Calculated properties

According to PBEsol, Rh_Ni in hexagonal perovskite BaNiO3 (1-in-6 replacement) (remark: doubtful: the cell isn't fully relaxed) has a net spin moment of the cell of 1 μB and a largest spin moment on one atom of 0.492 μB.
At the BLYP level, Bi_Ge (site 2 of 2) in ordered Sn0.25Ge0.75O2 in C2 (1-in-6 replacement) shows a net spin moment of the cell of 1.001 μB and a largest spin moment on one atom of 0.244 μB.
According to PBEsol+D3, neutral v_P (site 3 of 8) in ordered In0.75Ga0.25P in R3m (48 atoms/cell) (remark: doubtful: the moment doesn't fit the electron count, so bands are partly filled on this k-mesh) has a net spin moment of the cell of 0.661 μB and a largest spin moment on one atom of 0.046 μB.
According to r2SCAN+D3(BJ)-ATM, a neutral In vacancy (site 2 of 5) in In5Ga2As7 in R3m (42-atom cell) (remark: doubtful: the moment doesn't fit the electron count, so bands are partly filled on this k-mesh) has a net spin moment of the cell of 0.556 μB and a largest spin moment on one atom of 0.127 μB.
According to BLYP, Ni_Pb in rock salt PbSe in Fm-3m (1-in-16 replacement) has a net spin moment of the cell of 1.963 μB and a largest spin moment on one atom of 1.164 μB.
According to r2SCAN+rVV10, a neutral H interstitial in Cr3GaHfSe8 in R3m (26-atom cell) (remark: doubtful: the moment doesn't fit the electron count, so bands are partly filled on this k-mesh) has a net spin moment of the cell of 18.43 μB and a largest spin moment on one atom of 3.127 μB.
At the PBEsol level, neutral v_Nb in F1 K1 Nb2 O6 Sr1 in Immm (44 atoms/cell) shows a net spin moment of the cell of 1 μB and a largest spin moment on one atom of 0.259 μB.
At the r2SCAN+rVV10 level, neutral Li_i in Cl6 Cr1 Cs1 V1 in P312 (27 atoms/cell) shows a net spin moment of the cell of 19 μB and a largest spin moment on one atom of 3.195 μB.
At the PBEsol level, neutral v_Sr in ordered SrZr0.5Ti0.5O3 in I4/m (30 atoms/cell) (remark: doubtful: the moment doesn't fit the electron count, so bands are partly filled on this k-mesh) shows a net spin moment of the cell of 1.824 μB and a largest spin moment on one atom of 0.131 μB.
According to MGGAC, neutral Ir_Li (site 2 of 2) in Ir1 Li3 O4 in P-1 (32 atoms/cell) has a net spin moment of the cell of 0.000 μB and a largest spin moment on one atom of 1.109 μB.
According to PBEsol, a neutral Ni vacancy (site 2 of 2) in SrNi2TeO6 in R3 (40-atom cell) has a net spin moment of the cell of 0.000 μB and a largest spin moment on one atom of 1.265 μB.
At the r²SCAN level, neutral v_Zn (site 1 of 3) in ordered Cd0.5Zn0.5Se in C2 (36 atoms/cell) (remark: doubtful: the moment doesn't fit the electron count, so bands are partly filled on this k-mesh) shows a net spin moment of the cell of 1.001 μB and a largest spin moment on one atom of 0.179 μB.